A 2D sheet of FeI₂ (P3̄m1) (2L) was studied in LDA, where its total magnetic moment per atom equals 1.33 μB/atom. Within LDA, Be₃Mn(111) surface (Pm3̄m) (11.2 Å thick film) is found to have a total magnetic moment per atom of 0.06 μB/atom. Within r2SCAN+rVV10, a 2D sheet of CoC₂N₂S₂ (C2/m) (2L) is found to have a total magnetic moment per atom of 0.14 μB/atom. Within LDA, NiCoAl (F4̄3m) is found to have a total magnetic moment per atom of 0.43 μB/atom. A slab model of the (110) surface of FeAl (around 8 Å in thickness) was studied in RPBE, where its total magnetic moment per atom equals 0.73 μB/atom. Within LDA, a 2D sheet of VSSe (P6₃mc) (4L) is found to have a total magnetic moment per atom of 0.20 μB/atom. PdNi (R3̄m) was studied in PBEsol, where its total magnetic moment per atom equals 0.53 μB/atom. Within PBE, a slab model of the (110) surface of In₂TeSe (approximately 9 Å thick, {100} in cubic notation, with manganese replacing the outermost indium) is found to have a total magnetic moment per atom of 0.78 μB/atom. Within vdW-DF, the (0001) surface of MnZn3 (P63/mmc) (8.7 Å film) is found to have a total magnetic moment per atom of 0.90 μB/atom. Within PBE+D3(BJ), ZrVS₂Se₂ (Pm) is found to have a total magnetic moment per atom of 0.18 μB/atom. Within LDA+U, a sheet of H2CrO2 (Cmc21) (1 layer) (remark: not the ground state) is found to have a total magnetic moment per atom of 0.80 μB/atom. Within WC, FeCoB₂(100) surface (Pmn2₁) (4.5 Å thick film) is found to have a total magnetic moment per atom of 0.38 μB/atom. Within LDA, a 2D sheet of theophrastite (H₂NiO₂) (2L) is found to have a total magnetic moment per atom of 0.40 μB/atom. Within HSE06, LiCu₂F₅ (Cmcm) is found to have a total magnetic moment per atom of 0.25 μB/atom. IrCoCdSi (P4mm) was studied in r2SCAN, where its total magnetic moment per atom equals 0.20 μB/atom. Within LDA, Cu3Au-type MnNi₃(111) surface (8.1 Å thick film) is found to have a total magnetic moment per atom of 1.33 μB/atom. TbAl4 (Imma) was studied in r2SCAN, where its total magnetic moment per atom equals 1.19 μB/atom. Within PBEsol+U, Mn₂VPO₇ (Cm) is found to have a total magnetic moment per atom of 0.91 μB/atom. Within r2SCAN+rVV10, a 2D sheet of VSn₂S₃Se₃ (Cm) (1L nanosheet) is found to have a total magnetic moment per atom of 0.11 μB/atom. A (0001) film of Fe (about 10 Å thick, with Ni for the outermost Fe) was studied in PBEsol (remark: doubtful), where its total magnetic moment per atom equals 0.57 μB/atom. The (100) surface of CeRuPO (P4/nmm) (6.0 Å film) was studied in PBE, where its total magnetic moment per atom equals 0.14 μB/atom. Within RPBE, the (0001) surface of CoIr2 (P-3m1) (6.4 Å film) (remark: doubtful) is found to have a total magnetic moment per atom of 0.86 μB/atom. A (111) film of Ni (about 10 Å thick, with Au for the outermost Ni) was studied in LDA, where its total magnetic moment per atom equals 0.34 μB/atom. RhCo₂(101̄0) surface (P3̄m1) (8.9 Å thick film) was studied in PBEsol, where its total magnetic moment per atom equals 1.26 μB/atom.